Simulation summary

formula	symmetry	case	method	remark	result
gas-phase reaction MoCl5(NCO) → MoCl5 + NCO	-	-	PBE0-D3(BJ)	-	Mo-N distance to the leaving ligand in the reactant 1.920 Å; total Wiberg-Mayer bond order to the leaving ligand 0.93; relaxed force constant of the bond that breaks 328 N/m; Bader charge on the leaving ligand in the reactant -0.39 e; electronic dissociation energy to unrelaxed fragments 269 kJ/mol
isolated Cu⁰–Xe⁰ atom pair	-	lowest electronic state found, classical scattering by the repulsive part of the potential, by centre-of-mass energy	scalar-relativistic MP2	not checked against measurements	momentum-transfer cross section (at 100 eV) 4.42 Å²
gas-phase ion-pair formation e⁻ + TiF4(OMe2) → TiF4⁻ + Me2O⁺ + e⁻	-	-	r²SCAN-D4//ωB97X-D3(BJ)	not checked against measurements	thermochemical threshold energy at 0 K 8.96 eV
amorphous Ga-Zn mixed oxide with a molar Ga-to-Zn ratio of 1:1	-	O atom (neighbours Ga at 1.83 Å (which has 3 O), Ga at 1.90 Å (4 O), Zn at 2.14 Å (5 O); 2.95 Å from the defect) at an O vacancy (charge +1; the missing O was bonded to 2 Ga and 1 Zn; nearest metals Ga at 1.9 Å, Zn at 1.9 Å, Ga at 2.5 Å, Zn at 3.0 Å and Ga at 3.4 Å)	HSE06 on r²SCAN geometries	a learned potential made the glass; this form is never the stable one in HSE06	net s spin on the atom (in its PAW sphere) 0.005 electrons; net p spin on the atom (in its PAW sphere) 0.066 electrons
B4 zinc monoxide	-	Zn monovacancy paired with a Cu substitutional on Zn, charge -1, spin 1, about Cs symmetry, nucleus: O with 1 Cu at 1.91 Å and 3 Zn at 2.01 to 2.03 Å, 1.91 Å from the atom with the most spin, mean of 2 alike	r²SCAN on HSE06 geometries	-	quadrupole coupling eQVzz/h of ¹⁷O -3.16 MHz; net spin on the atom (in its Voronoi cell) 0.186 electrons
amorphous InGaZnO_x (In/Ga/Zn molar ratio 2/2/1)	-	In atom (bonded to 5 O and 1 H; to 6 O without the defect; 2.06 Å from the defect) at interstitial H (charge -1; as H on metal; nearest metals In at 1.8 Å, In at 2.1 Å, Ga at 3.3 Å, Zn at 3.4 Å and In at 3.6 Å)	r²SCAN	not checked against measurements; a learned potential made the glass; usually not the lowest form at this charge; without the cell's charged background, about 0.2 eV higher per unit of positive charge; with the core hole its sign may differ	initial-state In 1s binding-energy shift (relative to its element's mean in the defect-free film) -0.08 eV; initial-state In 1s binding-energy shift (relative to the same atom without the defect) -0.09 eV
diamond cubic Si	Fd-3m	interstitial Nb, charge +1, spin 1, about C3v symmetry, nucleus: Nb with 10 Si at 2.44 to 2.81 Å, part of the defect and with the most spin	PBEsol on HSE06 geometries	transition-metal guests' couplings missed their lab check; sensitive to the k-mesh; the orbital term is left out, and may be large	axial ⁹³Nb hyperfine coupling b (A∥ = a + 2b) -9.32 MHz
isolated GeO<sub>2</sub>(100) slab of 8 cation planes built from the α-PbO<sub>2</sub>-like Pbcn phase	-	indexed on a 4.3 × 5.3 × 4.8 Å cell, bare	one-shot HSE06 on r²SCAN+rVV10 orbitals and geometries	not checked against measurements	surface energy (mean of both faces) 1.64 J/m²; energy relative to the bulk rutile (P42/mnm) phase 440.6 meV per cation; energy of the crystal that it was cut from relative to the bulk rutile (P42/mnm) phase 115 meV per cation
gaseous RuCl2(NH2)⁺	-	triplet, cation of: amidodichlororuthenium	B2GP-PLYP-D3(BJ)//ωB97X-D3(BJ)	the singlet is spin-contaminated, so the true gap is probably about twice this; spin-contaminated	electronic energy of the singlet relative to the triplet 0.00 eV
gaseous IrF3	-	name: iridium trifluoride	ωB97M-V without VV10//ωB97X-D3(BJ)	not checked against measurements	mean static electronic polarizability 5.58 Å³
wurtzite aluminium nitride	-	diffusion of Al-site Ge via Al vacancies, path: the lowest for long-range travel within one plane, charge -2	r²SCAN	not checked against measurements	migration barrier 2.46 eV
amorphous In-Ga-Zn oxide (In:Ga:Zn = 1:1:2)	-	Ga atom (neighbours O at 1.83, 1.84 and 1.87 Å; nearest metal Zn at 2.95 Å; 1.78 Å from the defect) with the most spin in its sphere at an O vacancy (charge +1; the missing O was bonded to 1 Ga and 2 Zn; nearest metals Ga at 1.8 Å, Zn at 2.0 Å, Zn at 2.4 Å, Zn at 3.5 Å and Zn at 3.7 Å)	r²SCAN	not checked against measurements; a learned potential made the glass; this method's Ga and In couplings were 30 to 70% too small in two measured radicals; the isotropic part lacks core polarization; this form is never the stable one in HSE06	isotropic ⁶⁹Ga hyperfine coupling 1423 MHz; principal ⁶⁹Ga hyperfine value (smallest in size) 1363 MHz; principal ⁶⁹Ga hyperfine value (middle in size) 1368 MHz; principal ⁶⁹Ga hyperfine value (largest in size) 1538 MHz
the gas-phase reaction HfCl3(NHiPr) → HfCl3(NH2) + propene	-	-	transition-state theory on r²SCAN-D4//PBE0-D3(BJ)	not checked against measurements	log10 of the high-pressure rate constant in s⁻¹ (200 °C) -15.6; log10 of the high-pressure rate constant in s⁻¹ (300 °C) -10.4; log10 of the high-pressure rate constant in s⁻¹ (400 °C) -6.6
O at the Cu/α-Al<sub>2</sub>O<sub>3</sub> coincidence phase boundary, (111) plane of Cu against the Al-terminated (0001) plane of α-Al<sub>2</sub>O<sub>3</sub>	-	one solute atom per 0.72 nm², matched at 13:4 surface cells, rotated by 13.9°, Al2O3 strained by -4.2% and -4.2%	r²SCAN	this method missed its lab check; an idealized interface, with no sites tried inside the Al2O3; the cell's two interfaces act on each other across the thin layer; the fracture surfaces are metastable	Rice-Wang change in the work of separation per solute atom (negative if embrittling) (solute on the Al2O3 fracture surface) 3.47 eV; change in the work of separation per area (solute on the Al2O3 fracture surface) 0.77 J/m²
platinum (Pt)	Fm-3m	freestanding 2.26-nm-thick (111)-oriented thin film, 10 atomic layers, 300 K, current along [10-1]	GGA-PBEsol	not checked against measurements	ballistic conductance per width (Fermi level shifted by -0.2 eV) 54.0 G₀/nm; ballistic conductance per width (Fermi level shifted by -0.1 eV) 56.4 G₀/nm; ballistic conductance per width (Fermi level shifted by +0.1 eV) 46.6 G₀/nm; ballistic conductance per width (Fermi level shifted by +0.2 eV) 39.7 G₀/nm
bare Mo(110)	-	reaction NMe3 → C3H8N* + H* (by C-H scission; NMe3 = trimethylamine), 1.12 nm² cell	rev-vdW-DF2//r²SCAN+rVV10	not checked against measurements	reaction energy (from the separated reactants to the adsorbed products) -1.89 eV
amorphous In-Zn mixed oxide with a molar In-to-Zn ratio of 1:3	-	Zn atom (bonded to 3 O; to 4 O without the defect; 1.61 Å from the defect) at an O vacancy (charge 0; the missing O was bonded to 2 In and 1 Zn; nearest metals Zn at 1.6 Å, In at 1.9 Å, In at 2.3 Å, Zn at 2.7 Å and Zn at 3.1 Å)	r²SCAN	not checked against measurements; a learned potential made the glass; it may ionize in a larger cell; with the core hole its sign may differ	initial-state Zn 1s binding-energy shift (relative to its element's mean in the defect-free film) 0.53 eV; initial-state Zn 1s binding-energy shift (relative to the same atom without the defect) 0.96 eV
a-InGaZnO<sub>4</sub> (cooling rate 270 K/ps)	-	O atom (bonded to 1 In, 1 Ga and 2 Zn; 2.79 Å from the defect) at interstitial H (charge +1; as a hydroxyl; nearest metals Zn at 2.3 Å, In at 2.5 Å, Zn at 2.8 Å, In at 2.9 Å and Zn at 3.1 Å)	LAK on r²SCAN geometries	such values missed their lab check; a learned potential made the glass	quadrupole coupling C_Q of ¹⁷O 2.25 MHz
layered hexagonal (held flat) Al0.75Sc0.25N with B on 8.33% of the cation sites	-	clamped to the wurtzite phase's (0001) plane at -2% biaxial strain, one quasi-random Al32Sc12B4N48 cell	r²SCAN+rVV10	-	mean Bader charge of Al 2.51 e; mean Bader charge of B 2.28 e; mean Bader charge of Sc 1.86 e; mean Bader charge of N -2.33 e
Mg2Ir5ZnB2	P4/mbm	r2SCAN structure	GGA-PBEsol	-	ballistic conductance per area (across the (001) plane) 0.853 ×10¹⁵ S/m²; ballistic conductance per area (across the (100) plane) 0.428 ×10¹⁵ S/m²; ballistic conductance per area (across the (110) plane) 0.400 ×10¹⁵ S/m²; ballistic conductance per area (across the (101) plane) 0.826 ×10¹⁵ S/m²; ballistic conductance per area (across the (111) plane) 0.805 ×10¹⁵ S/m²
N on the O sublattice at the 180° domain boundary on (110) in polar orthorhombic HfO<sub>2</sub> (Pca2_1, No. 29)	-	with the tetragonal pattern reversed and the polar layers in register, charge -1, defect at (0.25, 0.75, 0.25) of the non-polar parent's cell, 3-fold O site, one defect per 73 Å² of wall	r²SCAN on r²SCAN+rVV10 geometries	not checked against measurements; uncorrected for its images' field, which can attract the wall	binding energy to the wall (positive if they attract) -0.003 eV; size of its energy difference between the two domains 0.002 eV
isolated Br⁰–Te⁰ atom pair	-	lowest electronic state found, classical scattering by the repulsive part of the potential, by centre-of-mass energy	scalar-relativistic PBE0	not checked against measurements	momentum-transfer cross section (at 100 eV) 5.22 Å²; momentum-transfer cross section (at 300 eV) 3.24 Å²; momentum-transfer cross section (at 1000 eV) 1.79 Å²; momentum-transfer cross section (at 3000 eV) 0.933 Å²
Rh cluster with 2 atoms on Ti(0001)	-	lowest flat-lying form	GGA-PBEsol	includes a change of the slab's own moment; the program warned about an electronic state; the slab's magnetism may be an artefact	shortest Rh-Rh distance within the cluster 3.06 Å; shortest distance to a surface Ti atom 2.32 Å; net Hirshfeld spin moment on the cluster 0.0 μB; adhesion energy against the free cluster frozen in this shape (positive if bound) 13.41 eV
Si/Ti-terminated Ti<sub>5</sub>Si<sub>3</sub>(0001) with one outermost Si atom replaced by B	-	-	rev-vdW-DF2	this method missed its lab check on pure metals	substitution energy (B taken from gaseous BH3 minus 3/2 H2, Si returned to solid Si) 0.16 eV; segregation energy (from the like site 5.1 Å deep, negative if this site is favored) 0.06 eV